{"compound": "Ga2AlAs3", "space_group": "Imm2", "system": "(010) surface, 12.1 Å film", "method": "PBE+D3", "remark": "doubtful: it includes the strain energy of another functional's geometry", "surface energy σ [J m-2]": 0.75}
{"compound": "trigonal Cu2HfP2(0001) surface", "space_group": "P-3m1", "system": "12.1 Å thin film", "method": "DFT-PBE", "remark": "doubtful: it includes the strain energy of another functional's geometry", "surface energy σ [J m-2]": 0.62}
{"compound": "trigonal LaY2LuO6(11-20) surface", "space_group": "P3m1", "system": "5.5 Å thin film", "method": "SevenNet-l3i5 (machine-learned potential)", "surface energy σ [J m-2]": 1.18}
{"compound": "hcp lanthanum(0001) surface", "space_group": "P63/mmc", "system": "14.9 Å thin film", "method": "MACE-MPA-0 (machine-learned potential)", "surface energy σ [J m-2]": 0.59}
{"compound": "rhombohedral GaAlO3(11-20) surface", "space_group": "R-3", "system": "7.3 Å thin film", "method": "DFT-PBEsol", "surface energy σ [J m-2]": 1.78}
{"compound": "hexagonal Laves phase HfAl2(10-10) surface", "system": "4.5 Å thin film", "method": "PET-MAD-S 1.6 (machine-learned potential)", "surface energy σ [J m-2]": 1.86}
{"compound": "orthorhombic Al3AsSb2(010) surface", "space_group": "Imm2", "system": "12.7 Å thin film", "method": "DFT-PBEsol", "remark": "doubtful: it includes the strain energy of another functional's geometry", "surface energy σ [J m-2]": 0.60}
{"compound": "orthorhombic TaTiSi2(100) surface", "space_group": "Cmmm", "system": "5.4 Å thin film", "method": "PET-OMat-S (machine-learned potential)", "surface energy σ [J m-2]": 1.89}
{"compound": "hexagonal hafnium carbide(0001) surface", "space_group": "P63/mmc", "system": "4.6 Å thin film", "method": "PET-MAD-S 1.6 (machine-learned potential)", "surface energy σ [J m-2]": 1.67, "experiment": "HfC (phase not stated): mean surface energy = 1.825 J/m² (1773 K, multiphase equilibrium)"}
{"compound": "tetragonal BiCuSeO(100) surface", "space_group": "P4/nmm", "system": "5.9 Å thin film", "method": "PET-OMAD-S (machine-learned potential)", "surface energy σ [J m-2]": 0.61}
{"compound": "rhombohedral LiGeSi(11-20) surface", "space_group": "R3m", "system": "7.7 Å thin film", "method": "PET-MAD-S 1.6 (machine-learned potential)", "surface energy σ [J m-2]": 0.78}
{"compound": "rhombohedral AgAl3(010) surface", "space_group": "R-3m", "system": "5.8 Å thin film", "method": "vdW-DF-C09", "remark": "doubtful: it includes the strain energy of another functional's geometry", "surface energy σ [J m-2]": 1.27}
{"compound": "trigonal MgBe2As2(11-20) surface", "space_group": "P-3m1", "system": "11.3 Å thin film", "method": "DFT-r2SCAN", "surface energy σ [J m-2]": 0.77}
{"compound": "CoNiAl2", "space_group": "Pmc21", "system": "(010) surface, 4.9 Å film", "method": "DFT-r2SCAN", "remark": "doubtful: it includes the strain energy of another functional's geometry", "surface energy σ [J m-2]": 1.71}
{"compound": "monoclinic ordered PbS0.8Te0.2(110) surface", "space_group": "C2/m", "system": "8.2 Å thin film", "method": "PW91", "remark": "doubtful: it includes the strain energy of another functional's geometry", "surface energy σ [J m-2]": 0.30}
{"compound": "Al2AsSb", "space_group": "P3m1", "system": "(11-20) surface, 6.3 Å film", "method": "MACE-MPA-0+D3(BJ) (machine-learned potential)", "surface energy σ [J m-2]": 0.66}
{"compound": "fcc Ir", "space_group": "Fm-3m", "system": "(111) surface, 11.2 Å film", "method": "DFT-r2SCAN", "remark": "doubtful: it includes the strain energy of another functional's geometry", "surface energy σ [J m-2]": 2.46}
{"compound": "monoclinic FeNiB2(010) surface", "space_group": "P21/m", "system": "10.6 Å thin film", "method": "rev-vdW-DF2", "remark": "doubtful: it includes the strain energy of another functional's geometry", "surface energy σ [J m-2]": 3.28}
{"compound": "tetragonal ordered Cs0.5K0.5(101) surface", "space_group": "P4/mmm", "system": "11.7 Å thin film", "method": "PBEsol+D3(BJ)", "surface energy σ [J m-2]": 0.14}
{"compound": "NiCu", "space_group": "P4/nmm", "system": "(110) surface, 3.5 Å film", "method": "MEAM (force field)", "surface energy σ [J m-2]": 1.60}
{"compound": "TiGeO4", "space_group": "I41/a", "system": "(001) surface, 10.2 Å film", "method": "SevenNet-0 (machine-learned potential)", "remark": "doubtful: the cells may differ in a second way, such as a distortion that only some of them made, so their differences needn't come from the stated change", "surface energy σ [J m-2]": 0.12}
{"compound": "iridarsenite (iridium diarsenide)", "space_group": "P21/c", "system": "(010) slab, 12.2 Å thin film", "method": "DFT-PBEsol", "surface energy σ [J m-2]": 1.61}
{"compound": "InBPSb", "space_group": "P3m1", "system": "(11-20) surface, 7.9 Å film", "method": "DFT-PBE", "surface energy σ [J m-2]": 0.38}
{"compound": "orthorhombic FeCoB2(010) surface", "space_group": "Pmc21", "system": "11.8 Å thin film", "method": "DFT-PBE", "surface energy σ [J m-2]": 2.97}
{"compound": "trigonal ZrV2CN2(11-20) surface", "space_group": "P3m1", "system": "6.1 Å thin film", "method": "DFT-r2SCAN", "surface energy σ [J m-2]": 2.26}
{"compound": "monoclinic ordered W0.8Mo0.2(110) surface", "space_group": "C2/m", "system": "4.2 Å thin film", "method": "optB88-vdW", "remark": "doubtful: it includes the strain energy of another functional's geometry", "surface energy σ [J m-2]": 3.48}
{"compound": "B20 AlPt", "space_group": "P213", "system": "(001) surface, 4.9 Å film", "method": "PET-OMAD-S (machine-learned potential)", "surface energy σ [J m-2]": 1.55}
{"compound": "orthorhombic platinum silicide(001) surface", "system": "6.0 Å thin film", "method": "DFT-r2SCAN", "surface energy σ [J m-2]": 1.58}
{"compound": "Y2BiO2", "space_group": "I4/mmm", "system": "(100) surface, 3.9 Å film", "method": "DFT (LDA)", "surface energy σ [J m-2]": 1.12}
{"compound": "monoclinic AgAsO2(001) surface", "space_group": "C2", "system": "6.3 Å thin film", "method": "SevenNet-l3i5+D3(BJ) (machine-learned potential)", "surface energy σ [J m-2]": 0.49}
{"compound": "rhombohedral ordered InP0.8As0.2(11-20) surface", "space_group": "R3m", "system": "6.4 Å thin film", "method": "DFT-PBE", "surface energy σ [J m-2]": 0.58}
{"compound": "orthorhombic ordered Sn0.5Si0.5O2(100) surface", "space_group": "Pmn21", "system": "6.0 Å thin film", "method": "DFT-PBE", "remark": "doubtful: the cells may differ in a second way, such as a distortion that only some of them made, so their differences needn't come from the stated change", "surface energy σ [J m-2]": 0.52}